Calculated properties

At the HSE06 with spin–orbit coupling level, conduction-band electrons in CdI2-type MgI$_2$ shows a S (600 K, doping 1e+18 cm⁻³) of -662 uV/K, a S (600 K, doping 1e+19 cm⁻³) of -464 uV/K, a S (600 K, doping 1e+20 cm⁻³) of -269 uV/K and a S (600 K, doping 1e+21 cm⁻³) of -94 uV/K. At the r2SCAN with spin–orbit coupling level, holes in cubic Si$_3$As$_4$ (P$\bar{4}$3m, cubic) (remark: The undoped crystal's own electrons and holes change the coefficient by 10 μV/K or more up to 10¹⁸ per cm³ at 600 K and up to 10¹⁹ at 900 K, and the second set's often at heavier doping and lower temperature too. Those values hang on the gap, and on giving electrons and holes the same relaxation time. r2SCAN usually makes a gap too narrow. HSE06 gives these bands a gap of 0.92 eV) shows a S (600 K, doping 1e+18 cm⁻³) of 634 uV/K, a S (600 K, doping 1e+19 cm⁻³) of 509 uV/K, a S (600 K, doping 1e+20 cm⁻³) of 314 uV/K and a S (600 K, doping 1e+21 cm⁻³) of 135 uV/K. At the HSE06 with spin–orbit coupling level, holes in trigonal W$_3$Se$_2$S$_4$ (P3m1, trigonal) shows a S (600 K, doping 1e+18 cm⁻³) of 494 uV/K, a S (600 K, doping 1e+19 cm⁻³) of 296 uV/K, a S (600 K, doping 1e+20 cm⁻³) of 110 uV/K and a S (600 K, doping 1e+21 cm⁻³) of 55 uV/K. According to HSE06 with spin–orbit coupling, holes in monoclinic ScCuCaSe$_3$ (P2$_1$/m, monoclinic) has a S (600 K, doping 1e+18 cm⁻³) of 622 uV/K, a S (600 K, doping 1e+19 cm⁻³) of 424 uV/K, a S (600 K, doping 1e+20 cm⁻³) of 230 uV/K and a S (600 K, doping 1e+21 cm⁻³) of 53 uV/K. At the HSE06 with spin–orbit coupling level, conduction-band electrons in orthorhombic Al$_3$LaSrO$_7$ (Cmm2, orthorhombic) shows a S (600 K, doping 1e+18 cm⁻³) of -488 uV/K, a S (600 K, doping 1e+19 cm⁻³) of -294 uV/K and a S (600 K, doping 1e+20 cm⁻³) of -127 uV/K. At the r2SCAN with spin–orbit coupling level, holes in La2Mo2O9 (P1) (remark: The holes are so heavy that they may hop rather than move in bands, which the calculation assumes) shows a S (600 K, doping 1e+18 cm⁻³) of 790 uV/K, a S (600 K, doping 1e+19 cm⁻³) of 592 uV/K, a S (600 K, doping 1e+20 cm⁻³) of 394 uV/K and a S (600 K, doping 1e+21 cm⁻³) of 194 uV/K. At the r2SCAN with spin–orbit coupling level, holes in monoclinic ZrSi$_2$O$_6$ (C2/c, monoclinic) shows a S (600 K, doping 1e+18 cm⁻³) of 801 uV/K, a S (600 K, doping 1e+19 cm⁻³) of 603 uV/K, a S (600 K, doping 1e+20 cm⁻³) of 405 uV/K and a S (600 K, doping 1e+21 cm⁻³) of 210 uV/K. At the r2SCAN with spin–orbit coupling level, electrons in LuAlO3 (Pnma) shows a S (600 K, doping 1e+18 cm⁻³) of -670 uV/K, a S (600 K, doping 1e+19 cm⁻³) of -473 uV/K, a S (600 K, doping 1e+20 cm⁻³) of -284 uV/K and a S (600 K, doping 1e+21 cm⁻³) of -129 uV/K. At the HSE06 with spin–orbit coupling level, conduction-band electrons in orthorhombic PdMg$_2$O$_4$ (Cmmm, orthorhombic) shows a S (600 K, doping 1e+18 cm⁻³) of -687 uV/K, a S (600 K, doping 1e+19 cm⁻³) of -490 uV/K, a S (600 K, doping 1e+20 cm⁻³) of -300 uV/K and a S (600 K, doping 1e+21 cm⁻³) of -136 uV/K. At the HSE06 with spin–orbit coupling level, conduction-band electrons in rhombohedral Zn$_4$NaAs$_3$ (R$\bar{3}$m, rhombohedral) shows a S (600 K, doping 1e+18 cm⁻³) of -604 uV/K, a S (600 K, doping 1e+19 cm⁻³) of -412 uV/K, a S (600 K, doping 1e+20 cm⁻³) of -220 uV/K and a S (600 K, doping 1e+21 cm⁻³) of -60 uV/K. At the r2SCAN with spin–orbit coupling level, electrons in BaYAgTe3 (Cmcm) (remark: The undoped crystal's own electrons and holes change the coefficient by 10 μV/K or more up to 10¹⁸ per cm³ at 900 K, and the second set's often at heavier doping and lower temperature too. Those values hang on the gap, and on giving electrons and holes the same relaxation time. r2SCAN usually makes a gap too narrow. HSE06 gives these bands a gap of 1.09 eV) shows a S (600 K, doping 1e+18 cm⁻³) of -535 uV/K, a S (600 K, doping 1e+19 cm⁻³) of -339 uV/K, a S (600 K, doping 1e+20 cm⁻³) of -158 uV/K and a S (600 K, doping 1e+21 cm⁻³) of -47 uV/K. According to HSE06 with spin–orbit coupling, conduction-band electrons in triclinic C$_{12}$H$_{12}$CdN$_{12}$ (P$\bar{1}$, triclinic) has a S (600 K, doping 1e+18 cm⁻³) of -720 uV/K, a S (600 K, doping 1e+19 cm⁻³) of -522 uV/K, a S (600 K, doping 1e+20 cm⁻³) of -324 uV/K and a S (600 K, doping 1e+21 cm⁻³) of -132 uV/K. At the r2SCAN with spin–orbit coupling level, holes in Ba3SrCa2W2O12 (P1) shows a S (600 K, doping 1e+18 cm⁻³) of 823 uV/K, a S (600 K, doping 1e+19 cm⁻³) of 625 uV/K, a S (600 K, doping 1e+20 cm⁻³) of 426 uV/K and a S (600 K, doping 1e+21 cm⁻³) of 228 uV/K. At the HSE06 with spin–orbit coupling level, conduction-band electrons in tetragonal AgBaSeF (P4/nmm, tetragonal) shows a S (600 K, doping 1e+18 cm⁻³) of -442 uV/K, a S (600 K, doping 1e+19 cm⁻³) of -249 uV/K and a S (600 K, doping 1e+20 cm⁻³) of -92 uV/K. According to r2SCAN with spin–orbit coupling, holes in Al5O6(BO3) (Cmc21) (remark: The holes are so heavy that they may hop rather than move in bands, which the calculation assumes) has a S (600 K, doping 1e+18 cm⁻³) of 800 uV/K, a S (600 K, doping 1e+19 cm⁻³) of 602 uV/K, a S (600 K, doping 1e+20 cm⁻³) of 403 uV/K and a S (600 K, doping 1e+21 cm⁻³) of 201 uV/K. At the r2SCAN with spin–orbit coupling level, electrons in Ca2LaTaN4 (Pmn21) shows a S (600 K, doping 1e+18 cm⁻³) of -616 uV/K, a S (600 K, doping 1e+19 cm⁻³) of -418 uV/K, a S (600 K, doping 1e+20 cm⁻³) of -228 uV/K and a S (600 K, doping 1e+21 cm⁻³) of -89 uV/K.